r2SCAN gives a Si dangling bond (backed by two Si and one Ge, a centre of the Pb family) with Al in place of the Si near the interface of SiO<sub>2</sub> layer on Si<sub>0.75</sub>Ge<sub>0.25</sub>(001) strained to match silicon in-plane (0.9 Å into the Si0.75Ge0.25 from interface 1) (remark: one site in one model; shallow levels aren't counted) a stable charge across the gap of Si0.75Ge0.25 of 0.00 e. HSE06 gives Ga_As near the Al<sub>2</sub>O<sub>3</sub>/As-terminated GaAs(001) interface (9.4 Å into the GaAs from interface 2, the lower As-terminated (001) face of GaAs against Al2O3, at a site bonded to 4 Ga) (remark: one site in one model) a net spin moment (charge state +1) of 1 μB, a length of the Ga atom's shortest bond, to Ga (charge state +1) of 2.417 Å, an intrinsic atomic orbital (IAO) charge of the Ga atom (charge state +1) of -0.01 e and a largest Hirshfeld spin of one atom, on Ga (charge state +1) of 0.23 μB. HSE06-D3(BJ)//r2SCAN+rVV10 with a CCSD(T) cluster correction predicts that the etch step (*GeH)(*Si)2Si(OH) + HF(g) + H2O(g) → (*GeH)(*Si)2SiF + H2O(g) + H2O(g) (HF replacing OH, with H2O as the proton's relay) on Si<sub>0.5</sub>Ge<sub>0.5</sub>(100) with each Si–Ge dimer capped by OH at Si and H at Ge, alternating sides along the row (at the Si that starts bonded to O at 1.66, Si at 2.35, Si at 2.36 and Ge at 2.47 Å, whose 1.66 Å bond breaks, 1.22 nm² cell) (remark: not checked against measurements; one random arrangement of the alloy) has a co-adsorption energy of both molecules before reaction (negative if bound) of -1.19 eV, a reaction energy (from the separated reactants to the separated products) of -0.36 eV, a reaction energy (from the separated reactants to the adsorbed products, before desorption) of -1.16 eV and a desorption energy of both gaseous products of 0.80 eV. HSE06 gives fluorine substituting for oxygen in amorphous InGaZnO<sub>4</sub> with a low density of 5.24 g/cm³ (mean over 3 sites with 1 Ga + 1 Zn around the defect's anion) (remark: a learned potential made the glass; not checked against measurements; a lower hop is often missed; one hop doesn't show how mobile it is) a lowest single-hop barrier (charge +1, F moves to another place) of 0.79 eV. rev-vdW-DF2 gives N2H4 adsorbed on Ru(0001) precovered with 1.3 cod per nm² (1.59 nm² cell, cod: 1,5-cyclooctadiene) (remark: this method missed its lab check on clean surfaces; the clean surface's cell may differ in width) a change in adsorption energy from the clean surface (positive if weaker) of 0.40 eV. B3LYP-D4/C-PCM predicts that the first transition state in the aqueous cleavage of the Si-O bond of Si(CH3)(OH)2-OSiH3 (a cluster model of a low-k organosilicate) by acid hydrolysis with H3O⁺ (no further explicit waters, etchant at 1 mol/L, associative path; at this point: Si-O forms) has a Si-O distance (bond to the leaving group) of 1.805 Å, a magnitude of the imaginary frequency of 78 cm-1, a Si-O distance (forming bond) of 2.752 Å and an angle between the forming bond and the bond to the leaving group of 168 degrees. rev-vdW-DF2 gives CH3C(C)C(C)CH2 adsorbed on Al/Ru-terminated RuAl(110) a shortest bond from adsorbate C to surface Ru of 1.90 Å, a shortest bond from adsorbate C to surface Al of 2.18 Å and a longest C-C bond length within the adsorbate of 1.53 Å. PBE0-D3(BJ)/SMD//B3LYP-D4 gives the aqueous cleavage of the Si-O bond of Si-OH at a bridgehead of the cage Si(OSiH2O)3SiH (a cluster model of SiO2) by acid hydrolysis with H3O⁺ (3 further explicit waters, etchant at 1 mol/L, associative path) (remark: this method missed its lab check; the change with temperature is unreliable; probably too high, as the hydronium must stay beside the bond) a log10 of the Eyring rate per bond in s⁻¹ (80 °C, 1 mol/L of etchant) of -1.4 and a log10 of the Eyring rate per bond in s⁻¹ (160 °C, 1 mol/L of etchant) of -0.7. r2SCAN ΔSCF on HSE06 geometries predicts that an O atom (bonded to 1 H at 0.97 Å, 1 Zn at 2.04 Å and 2 In at 2.27 to 2.36 Å; bonded to the added H; 7.0 Å into the amorphous InGaZnO4 from the interface) at an O vacancy with added 2 H (charge +4; 6.3 Å into the amorphous InGaZnO4 from the interface) in a stack of bilayer of a-Al<sub>2</sub>O<sub>3</sub> on top of a-InGaZnO<sub>4</sub> (remark: atoms' shifts narrowly missed their lab check; one small model of the interface; includes a wider rearrangement of the stack; an unsure alignment; the passivant doesn't stay bonded at the defect) has a core-level O 1s binding-energy shift (relative to the same atom without the defect) of 2.15 eV. PBE0-D3(BJ)//ωB97X-D3(BJ) gives the gas-phase oxidative addition TaHCp2 + PH3 → TaH2(PH2)Cp2 (remark: the same calculation in ωB97M-V missed its lab check on transition metals' reaction enthalpies; strong spin-orbit coupling is left out) a reaction enthalpy at 298 K of -143.2 kJ/mol. rev-vdW-DF2 gives the reaction Mo(acac)3* → Mo(CH<sub>3</sub>C(O)CC(CH<sub>3</sub>)O)(acac)2* + H* on Mo(110) precovered with 6.8 NH per nm² (1.75 nm² cell, acac: acetylacetonate) a C-H distance in the transition state (breaking bond) of 1.28 Å, a magnitude of the transition state's imaginary frequency (rigid slab) of 106 cm-1, a net Bader charge on the adsorbate in the transition state of -2.86 e and a zero-point correction to the forward barrier of -0.12 eV. harmonic transition-state theory on rev-vdW-DF2 gives cyclo[C(CH<sub>2</sub>)CHCHCHCH]* + O* → cyclo[C(CH)CHCHCHCH]* + OH* on Ir(100) (remark: this method missed its lab check on barriers) a log10 of the forward rate constant in s⁻¹ (200 °C, per site at unit coverages) of 0.9, a log10 of the forward rate constant in s⁻¹ (300 °C, per site at unit coverages) of 2.9, a log10 of the forward rate constant in s⁻¹ (400 °C, per site at unit coverages) of 4.4 and a log10 of the backward rate constant in s⁻¹ (300 °C, per site at unit coverages) of 3.5. r2SCAN predicts that a copper–zirconium defect pair (Cu<sub>i</sub>–Zr<sub>Hf</sub>) in m-HfO<sub>2</sub> (charge +3, atom: Zr with 7 O at 2.04 to 2.32 Å, part of the defect) has a Bader charge of Zr (ground state) of 2.69 e. HSE06 ΔSCF on r2SCAN geometries predicts that an In atom (neighbours O at 2.08, 2.10, 2.11 and 2.16 Å; H at 1.83 Å; nearest metal Zn at 2.85 Å; 1.83 Å from the defect) at interstitial H (charge -1; as H on metal; nearest metals In at 1.8 Å, Zn at 1.9 Å, Zn at 2.1 Å, In at 2.9 Å and In at 2.9 Å) in indium zinc oxide (amorphous, 1 In per 2 Zn) (remark: not checked against measurements; a learned potential made the glass; usually not the lowest form at this charge; without the cell's charged background, about 0.2 eV higher per unit of positive charge) has a core-level In 3d binding-energy shift (relative to its element's mean in the defect-free film) of -0.32 eV. optB88-vdW on rev-vdW-DF2 geometries predicts that an ordered monolayer of the alkyne C10H18 (R-C≡CH → RCC* + ½ H2, R = octyl) on bare NiAl(110) (4.33 molecules per nm², 1 per cell) (remark: this kind of calculation missed its lab check; such changes were mostly too negative; noisy by about 0.05 eV) has a change in work function on coating of -1.36 eV. PBE0-D3(BJ) gives the gas-phase reaction TiBr(OMe)3 → Ti(OMe)3 + Br a reaction entropy at 298 K and 1 bar of 152 J/(mol K).